Relaxed structures from a DFT study of Si on Al's site at the perfect basal screw dislocation in AlN (P63mc)

They can include metastable forms and reference structures, such as a clean host or a free molecule. Learned potentials proposed many of the starting structures, and made any amorphous part.

The defect in the dipole's cell (Al287N288Si, net moment 1 μB), relaxed in r2SCAN:
576
Lattice="16.2484 -14.9327 1.5532 16.1962 14.9327 -1.5536 0 0 12.4276" pbc="T T T"
N 22.71 7.141 -0.66
Al 10.132 7.759 -0.6
Al 20.935 7.77 -0.48
N 20.935 9.661 -0.461
Al 11.935 10.237 -0.456
Al 11.943 5.279 -0.384
N 11.93 7.173 -0.439
N 17.326 7.176 -0.366
Al 15.53 7.767 -0.36
N 15.534 9.659 -0.366
Al 17.327 10.251 -0.36
N 20.926 4.574 -0.348
N 15.538 4.684 -0.274
Al 17.323 5.287 -0.283
N 17.324 12.146 -0.294
Al 15.529 12.739 -0.273
N 11.928 2.186 -0.157
Si 20.875 2.778 -0.158
N 22.424 2.109 -0.126
N 17.308 2.194 -0.098
Al 15.519 2.788 -0.12
N 15.556 -0.299 0.128
Al 17.337 0.294 0.111
N 20.907 -0.355 0.224
Al 11.956 0.284 0.163
N 3.773 2.199 0.178
Al 29.036 2.789 0.157
N 17.353 -2.781 0.299
Al 15.557 -2.198 0.271
Al 22.661 0.282 0.343
N 11.962 -2.799 0.358
Al 20.944 -2.235 0.403
N 10.198 -0.313 0.352
N 25.393 2.125 0.41
Al 10.174 -2.2 0.501
Al 7.443 2.786 0.516
N 10.164 -5.27 0.62
Al 22.76 -4.681 0.631
N 22.742 -2.783 0.612
N 7.441 4.681 0.58
Al 25.449 5.264 0.588
N 26.385 -5.277 0.927
Al 6.535 -4.677 0.925
N 9.216 7.166 0.939
Al 23.639 7.749 0.863
N 6.52 -2.778 0.956
Al 26.397 -2.21 1.045
Al 23.659 2.772 1.038
N 23.659 4.672 0.959
Al 9.226 5.268 0.953
N 20.028 7.157 1.082
Al 12.836 7.761 1.123
N 12.841 9.651 1.106
Al 20.026 10.252 1.111
N 28.187 -2.807 1.188
Al 4.731 -2.2 1.167
N 26.422 -0.339 1.189
N 9.179 2.183 1.238
N 12.848 4.682 1.198
Al 20.017 5.272 1.205
N 14.633 7.173 1.195
Al 18.23 7.763 1.178
N 18.233 9.657 1.184
Al 14.632 10.248 1.189
Al 6.48 0.322 1.3
N 19.992 2.235 1.341
N 18.224 4.695 1.279
Al 14.637 5.278 1.264
N 14.634 12.142 1.265
Al 18.225 12.739 1.267
N 4.719 -0.304 1.367
N 31.778 -0.296 1.421
Al 28.172 0.285 1.382
Al 12.836 2.788 1.384
Al 18.186 2.806 1.428
Al 1.117 0.301 1.451
N 14.626 2.192 1.452
N 14.64 -12.736 1.655
Al 18.24 -12.135 1.69
N 12.872 -0.305 1.732
N 18.242 -0.29 1.695
Al 14.649 0.291 1.664
Al 20.024 0.286 1.713
N 28.153 2.187 1.709
N 18.258 -10.236 1.834
Al 14.661 -9.654 1.842
N 14.659 -2.789 1.84
Al 18.251 -2.198 1.848
Al 4.683 2.805 1.774
N 12.871 -10.246 1.903
Al 20.049 -9.642 1.925
N 14.659 -7.756 1.91
Al 18.254 -7.165 1.93
N 18.255 -5.27 1.924
Al 14.659 -4.685 1.916
Al 12.865 -2.201 1.884
Al 9.221 0.269 1.898
N 6.436 2.173 1.935
Al 26.377 2.791 1.897
N 20.05 -7.748 2.018
Al 12.863 -7.17 1.978
N 12.867 -5.276 1.995
Al 20.052 -4.69 2.005
N 20.037 -2.796 1.958
N 23.712 -0.307 1.989
N 9.235 -2.783 2.099
N 26.379 4.684 2.099
Al 6.507 5.267 2.123
N 9.236 -7.764 2.158
Al 23.67 -7.175 2.238
N 23.676 -5.274 2.208
Al 9.245 -4.684 2.187
Al 23.679 -2.198 2.179
N 22.726 7.161 2.445
N 7.45 -5.277 2.452
Al 25.471 -4.689 2.467
Al 7.453 -2.192 2.498
Al 22.736 5.26 2.533
Al 10.133 7.757 2.509
N 25.459 -2.794 2.556
N 10.158 4.678 2.554
Al 20.936 7.756 2.625
N 20.935 9.655 2.644
N 3.821 -2.787 2.721
N 7.5 -0.298 2.707
Al 25.45 0.289 2.729
N 20.933 4.694 2.745
Al 11.943 5.278 2.724
N 11.931 7.172 2.669
N 17.328 7.178 2.741
Al 15.532 7.766 2.747
N 15.535 9.659 2.741
Al 11.934 10.24 2.651
Al 17.328 10.251 2.747
Al 29.088 -2.201 2.768
N 22.662 2.167 2.797
Al 10.152 2.792 2.781
N 15.539 4.685 2.834
Al 17.325 5.287 2.828
N 17.326 12.146 2.812
Al 15.532 12.737 2.835
N 29.099 -0.307 2.916
Al 20.927 2.802 2.913
N 2.026 -0.296 2.978
Al 3.807 0.309 2.969
Al 30.875 0.294 2.994
N 11.928 2.187 2.951
N 17.32 2.197 3.007
Al 15.526 2.789 2.989
N 17.341 -12.734 3.218
Al 15.551 -12.141 3.223
N 15.556 -0.297 3.236
Al 17.338 0.297 3.223
N 20.939 -0.302 3.31
Al 11.957 0.285 3.27
N 3.775 2.199 3.284
Al 29.071 2.794 3.264
N 15.566 -10.243 3.378
Al 17.356 -9.648 3.395
N 17.35 -2.782 3.407
Al 15.556 -2.196 3.379
Al 22.712 0.324 3.407
N 25.408 2.191 3.432
N 20.958 -10.23 3.478
Al 11.968 -9.651 3.481
N 11.954 -7.753 3.538
N 17.355 -7.752 3.475
Al 15.56 -7.166 3.464
N 15.562 -5.27 3.47
Al 17.355 -4.68 3.469
N 11.962 -2.799 3.465
Al 20.956 -2.205 3.504
N 10.198 -0.312 3.459
Al 20.962 -7.169 3.59
N 20.966 -5.271 3.574
Al 11.959 -4.692 3.555
Al 10.174 -2.198 3.607
Al 7.442 2.786 3.624
Al 10.156 -7.171 3.695
N 10.162 -5.272 3.724
Al 22.76 -4.678 3.739
N 22.744 -2.78 3.718
N 7.441 4.681 3.688
Al 25.453 5.276 3.698
N 22.755 -7.766 3.766
N 26.387 -5.281 4.036
Al 6.534 -4.68 4.031
N 9.216 7.166 4.047
Al 23.644 7.761 3.971
N 6.52 -2.78 4.062
Al 26.398 -2.196 4.145
N 23.669 4.688 4.078
Al 9.226 5.268 4.061
Al 23.689 2.786 4.183
N 20.022 7.179 4.197
Al 12.837 7.762 4.229
N 12.841 9.653 4.212
Al 20.025 10.249 4.216
N 28.185 -2.802 4.294
Al 4.73 -2.201 4.274
N 26.423 -0.311 4.277
N 9.178 2.183 4.346
N 12.849 4.682 4.306
Al 20.024 5.287 4.3
N 14.633 7.173 4.302
Al 18.228 7.769 4.287
N 18.23 9.662 4.293
Al 14.632 10.249 4.296
Al 6.48 0.322 4.407
N 18.232 4.694 4.385
Al 14.638 5.278 4.372
N 14.635 12.142 4.372
Al 18.225 12.737 4.375
N 4.718 -0.305 4.475
N 31.784 -0.298 4.529
Al 28.183 0.288 4.481
N 19.997 2.198 4.498
Al 12.84 2.788 4.491
Al 18.218 2.797 4.538
Al 1.122 0.3 4.558
N 14.63 2.192 4.559
N 14.661 -12.738 4.763
Al 18.243 -12.135 4.795
N 12.873 -0.304 4.84
N 18.249 -0.296 4.798
Al 14.651 0.291 4.772
Al 20.032 0.305 4.818
N 28.167 2.192 4.802
N 18.26 -10.236 4.94
Al 14.669 -9.65 4.947
N 14.66 -2.787 4.948
Al 4.682 2.805 4.881
N 12.879 -10.242 5.006
Al 20.05 -9.641 5.032
N 14.661 -7.753 5.017
Al 18.257 -7.162 5.036
N 18.26 -5.265 5.031
Al 14.66 -4.683 5.022
Al 12.866 -2.201 4.991
Al 18.255 -2.196 4.953
Al 9.221 0.27 5.005
N 6.436 2.173 5.042
Al 26.395 2.808 4.958
N 20.051 -7.748 5.126
Al 12.865 -7.165 5.083
N 12.868 -5.273 5.101
Al 20.056 -4.681 5.109
N 20.046 -2.783 5.058
N 23.721 -0.296 5.086
N 9.236 -2.78 5.205
N 26.393 4.696 5.199
Al 6.506 5.269 5.23
N 9.242 -7.756 5.265
Al 23.671 -7.172 5.345
N 23.678 -5.271 5.315
Al 9.247 -4.68 5.293
Al 23.682 -2.19 5.28
N 22.725 7.173 5.549
N 7.452 -5.268 5.56
Al 25.473 -4.683 5.571
Al 7.453 -2.192 5.604
Al 22.734 5.273 5.635
Al 10.133 7.76 5.616
N 25.463 -2.786 5.655
N 10.158 4.678 5.662
Al 20.933 7.767 5.734
N 3.82 -2.788 5.827
N 7.501 -0.297 5.814
Al 25.456 0.285 5.828
Al 11.944 5.278 5.831
N 11.93 7.173 5.776
N 17.326 7.177 5.849
N 15.533 9.66 5.85
N 20.936 9.664 5.754
Al 11.934 10.242 5.758
Al 29.089 -2.199 5.874
N 22.662 2.171 5.873
Al 10.153 2.792 5.888
N 15.54 4.685 5.941
N 20.934 4.701 5.853
Al 17.329 5.284 5.931
Al 15.531 7.767 5.855
Al 17.325 10.254 5.854
N 17.322 12.149 5.921
Al 15.527 12.74 5.944
N 29.103 -0.305 6.018
Al 20.917 2.801 6.02
N 2.024 -0.297 6.088
Al 3.805 0.309 6.078
Al 30.879 0.296 6.099
N 11.93 2.187 6.058
N 17.325 2.196 6.118
Al 15.533 2.788 6.096
N 17.351 -12.735 6.325
Al 15.565 -12.139 6.331
N 15.56 -0.297 6.343
Al 17.346 0.297 6.326
N 20.946 -0.298 6.42
Al 11.958 0.286 6.377
N 3.774 2.199 6.393
Al 29.088 2.799 6.36
N 15.571 -10.241 6.484
Al 17.36 -9.645 6.502
N 17.354 -2.781 6.514
Al 15.56 -2.196 6.485
Al 22.716 0.323 6.508
N 25.415 2.199 6.465
N 20.958 -10.23 6.585
Al 11.979 -9.642 6.586
N 11.96 -7.746 6.644
N 17.358 -7.749 6.581
Al 15.563 -7.163 6.57
N 15.564 -5.268 6.576
Al 17.358 -4.678 6.576
N 11.963 -2.797 6.572
Al 20.961 -2.197 6.61
N 10.199 -0.31 6.566
Al 20.962 -7.164 6.697
N 20.967 -5.265 6.68
Al 11.962 -4.689 6.661
Al 10.175 -2.196 6.714
Al 7.442 2.786 6.731
Al 10.162 -7.164 6.801
N 10.165 -5.266 6.83
Al 22.763 -4.672 6.845
N 22.751 -2.772 6.823
N 7.441 4.681 6.794
Al 25.457 5.288 6.796
N 22.755 -7.764 6.872
N 26.386 -5.276 7.142
Al 6.534 -4.672 7.138
Al 23.645 7.778 7.07
N 6.52 -2.774 7.169
Al 26.399 -2.197 7.248
N 23.673 4.694 7.169
Al 9.226 5.269 7.167
N 9.216 7.168 7.153
Al 23.704 2.793 7.255
N 20.017 7.183 7.306
Al 12.836 7.763 7.337
N 12.839 9.654 7.321
Al 20.023 10.253 7.324
N 28.187 -2.801 7.401
Al 4.729 -2.201 7.381
N 26.43 -0.315 7.369
N 12.851 4.682 7.413
Al 20.018 5.291 7.401
N 14.633 7.173 7.41
Al 18.224 7.771 7.392
N 18.228 9.664 7.399
Al 14.63 10.251 7.403
Al 6.479 0.321 7.515
N 9.178 2.183 7.452
N 18.231 4.692 7.493
Al 14.64 5.277 7.478
N 14.628 12.145 7.481
Al 18.223 12.739 7.482
N 4.718 -0.304 7.582
N 31.775 -0.296 7.642
Al 28.188 0.292 7.582
N 20.007 2.203 7.641
Al 12.842 2.788 7.598
Al 18.225 2.795 7.648
Al 1.116 0.301 7.668
N 14.634 2.192 7.667
N 14.672 -12.737 7.865
Al 18.242 -12.135 7.906
N 12.875 -0.304 7.946
N 18.255 -0.295 7.905
Al 14.653 0.291 7.878
Al 20.041 0.308 7.93
N 28.194 2.193 7.885
N 18.259 -10.236 8.049
Al 4.682 2.805 7.989
Al 26.432 2.806 8.001
N 12.887 -10.237 8.108
Al 14.674 -9.647 8.054
Al 20.05 -9.641 8.139
N 14.664 -7.751 8.123
Al 18.258 -7.16 8.144
N 18.262 -5.263 8.138
Al 14.662 -4.682 8.129
N 14.661 -2.786 8.054
Al 12.867 -2.2 8.098
Al 18.258 -2.194 8.059
Al 9.221 0.269 8.113
N 6.436 2.173 8.149
N 20.052 -7.748 8.231
Al 12.869 -7.163 8.19
N 12.869 -5.27 8.208
Al 20.059 -4.676 8.217
N 20.052 -2.775 8.166
N 23.721 -0.283 8.199
N 9.237 -2.776 8.311
N 26.397 4.699 8.289
Al 6.506 5.268 8.337
N 9.242 -7.746 8.368
N 23.678 -5.268 8.422
Al 9.25 -4.675 8.399
Al 23.682 -2.176 8.389
Al 23.671 -7.17 8.451
N 22.716 7.201 8.638
N 7.455 -5.256 8.665
Al 25.472 -4.677 8.679
Al 7.453 -2.193 8.712
Al 22.723 5.31 8.707
Al 10.132 7.761 8.722
N 25.463 -2.779 8.763
N 10.158 4.678 8.768
Al 20.927 7.772 8.839
N 3.819 -2.785 8.934
N 7.5 -0.298 8.922
Al 25.477 0.293 8.917
Al 11.943 5.279 8.937
N 11.929 7.173 8.882
N 20.929 9.666 8.863
Al 11.93 10.244 8.866
Al 29.08 -2.194 8.986
N 22.685 2.202 8.97
Al 10.152 2.792 8.994
N 15.543 4.683 9.049
N 20.932 4.71 8.959
Al 17.33 5.283 9.037
N 17.328 7.176 8.958
Al 15.532 7.767 8.962
N 15.534 9.66 8.956
Al 17.326 10.254 8.961
N 17.322 12.148 9.028
Al 15.527 12.741 9.05
N 29.08 -0.298 9.137
Al 20.948 2.82 9.132
N 2.023 -0.296 9.195
Al 3.804 0.308 9.184
Al 30.861 0.298 9.213
N 11.928 2.186 9.163
N 17.336 2.194 9.232
Al 15.536 2.786 9.204
N 17.342 -12.734 9.436
Al 15.552 -12.141 9.446
N 15.561 -0.296 9.45
Al 17.347 0.293 9.431
N 20.957 -0.275 9.541
Al 11.957 0.285 9.484
N 3.773 2.199 9.5
N 25.489 2.159 9.451
Al 29.042 2.791 9.49
N 15.567 -10.242 9.595
Al 17.357 -9.647 9.61
N 17.353 -2.78 9.619
Al 15.559 -2.196 9.591
Al 22.74 0.361 9.637
N 20.958 -10.23 9.693
Al 11.982 -9.641 9.69
N 17.356 -7.751 9.687
N 11.962 -7.745 9.749
Al 15.562 -7.164 9.679
N 15.563 -5.268 9.684
Al 17.357 -4.679 9.682
N 11.964 -2.797 9.678
Al 20.965 -2.188 9.719
N 10.199 -0.312 9.674
Al 20.963 -7.167 9.802
N 20.969 -5.269 9.784
Al 11.963 -4.689 9.769
Al 10.175 -2.198 9.822
Al 7.442 2.786 9.837
Al 10.166 -7.159 9.905
N 10.165 -5.263 9.936
N 22.75 -2.769 9.93
N 7.441 4.681 9.901
Al 25.469 5.303 9.897
N 22.755 -7.766 9.978
Al 22.762 -4.671 9.951
N 26.383 -5.275 10.249
Al 6.533 -4.68 10.249
Al 23.852 2.886 10.224
N 23.664 4.782 10.216
Al 23.64 7.745 10.182
N 6.52 -2.779 10.278
Al 9.226 5.268 10.273
N 9.215 7.167 10.26
Al 26.386 -2.187 10.366
N 20.025 7.165 10.423
Al 12.836 7.762 10.442
N 12.839 9.653 10.425
Al 20.023 10.256 10.432
N 28.176 -2.797 10.51
Al 4.73 -2.201 10.488
N 26.389 -0.303 10.512
N 12.849 4.682 10.518
Al 20.02 5.276 10.506
N 14.632 7.172 10.515
Al 18.228 7.767 10.502
N 18.231 9.66 10.506
Al 14.63 10.25 10.509
Al 6.479 0.321 10.621
N 9.178 2.183 10.559
N 18.234 4.688 10.605
Al 14.638 5.278 10.583
N 14.629 12.144 10.586
Al 18.223 12.74 10.589
N 4.718 -0.304 10.689
N 31.774 -0.296 10.746
Al 28.15 0.302 10.706
Al 12.838 2.788 10.702
Al 1.114 0.301 10.773
N 14.627 2.191 10.769
N 20.032 2.222 10.826
Al 18.207 2.797 10.769
N 14.644 -12.735 10.982
Al 18.24 -12.135 11.013
N 18.253 -0.291 11.012
Al 14.651 0.291 10.983
N 28.1 2.201 11.026
N 12.873 -0.305 11.053
Al 20.043 0.277 11.059
Al 4.682 2.805 11.095
N 12.874 -10.243 11.222
N 18.258 -10.236 11.156
Al 14.664 -9.653 11.164
Al 20.049 -9.642 11.246
N 14.661 -7.755 11.23
N 18.258 -5.268 11.244
Al 14.66 -4.684 11.236
N 14.66 -2.788 11.16
Al 12.866 -2.201 11.205
Al 18.256 -2.198 11.165
Al 9.221 0.269 11.219
Al 26.264 2.789 11.189
N 20.051 -7.748 11.338
Al 12.865 -7.167 11.301
Al 18.255 -7.164 11.251
N 12.868 -5.273 11.316
Al 20.054 -4.687 11.317
N 20.044 -2.791 11.262
N 23.686 -0.277 11.337
N 6.436 2.173 11.256
N 9.235 -2.784 11.42
N 26.371 4.693 11.417
Al 6.506 5.268 11.444
N 9.251 -7.737 11.473
N 23.675 -5.272 11.528
Al 9.246 -4.687 11.509
Al 23.669 -2.18 11.501
Al 23.67 -7.173 11.557
N 7.45 -5.277 11.778
Al 25.468 -4.681 11.785
Al 7.453 -2.193 11.818
Al 22.755 5.233 11.83
N 25.452 -2.783 11.875
N 10.158 4.678 11.875
N 3.819 -2.784 12.043
N 7.5 -0.298 12.028
Al 29.082 -2.195 12.089
Al 25.419 0.268 12.097
Al 10.152 2.792 12.101
N 29.086 -0.3 12.236
N 2.023 -0.296 12.3
Al 3.805 0.308 12.29
Al 30.864 0.297 12.315
N 17.339 -12.734 12.541
Al 15.547 -12.141 12.551
N 15.564 -10.243 12.701
Al 17.355 -9.649 12.717
N 20.958 -10.23 12.799
Al 11.964 -9.658 12.804
N 17.354 -7.753 12.795
Al 15.559 -7.167 12.786
N 15.562 -5.27 12.791
Al 17.356 -4.681 12.79
N 11.957 -7.755 12.859
Al 20.96 -7.168 12.91
N 20.963 -5.268 12.892
Al 11.96 -4.692 12.877
Al 10.161 -7.169 13.02
N 22.754 -7.766 13.085
